First-principles data

When YPt3P in P4mm is calculated with HSE06, the density of states within about 0.2 eV of the Fermi energy is 0.352 states/eV per atom.